Calculations on an O atom (neighbours In at 2.03 Å (which has 6 O), In at 2.04 Å (5 O), In at 2.19 Å (5 O)) in a-InGaZnO₄ (low density, 5.53 g/cc) (pristine, quenched model 4, 1 eV broadening, energies calibrated against the measured ZnO peak) with LAK with a full core hole on r2SCAN geometries (remark: such values missed their lab check; a learned potential made the glass) yield a position of the 5th of 5 absorption peaks at the O K edge of 545.3 eV.